Simulation summary

r²SCAN+rVV10 predicts that Ca2PbSe3 (space group #71) has a mean Bader effective charge Q_B of Ca of 1.50 e, a mean Bader effective charge Q_B of Pb of 0.96 e and a mean Bader effective charge Q_B of Se of -1.32 e.
r²SCAN predicts that VW4Cr3 (space group #123) has a nearest-neighbour bond length d(W–Cr) of 2.61 Å and a nearest-neighbour bond length d(V–W) of 2.65 Å.
r²SCAN gives La3RhSi2 (space group #62) a mean atomic volume of 26.1 Å^3/atom.
r²SCAN predicts that CrFe3B2 (space group #42) has a small-sphere absorption in water over the 400–700 nm range of 11 μm²/μm³ and a small-sphere absorption in water over the 700–1350 nm range of 3.9 μm²/μm³.
r²SCAN gives TiPd2Cu (space group #123) an ε_1 at 633 nm of 4.7 and an imaginary permittivity ε″ at 633 nm of 27.
r²SCAN gives Hf2V4Ge3C3 (space group #15) a mean Bader effective charge Q_B of Hf of 1.75 e, a mean Bader effective charge Q_B of V of 1.25 e, a mean Bader effective charge Q_B of Ge of -0.92 e and a mean Bader effective charge Q_B of C of -1.92 e.
r²SCAN gives SrTiSi2O7 (space group #5) an effective hole mass 21° away from the [10−1] direction of 1.7 m0, an effective hole mass 2° away from the [101] direction of 3.6 m0 and an effective mass of holes in the b direction of 6.5 m0.
r²SCAN gives Co5Rh (space group #12) a saturation magnetic polarisation J_s of 1.80 T and a Fermi-level spin polarization of -70 %.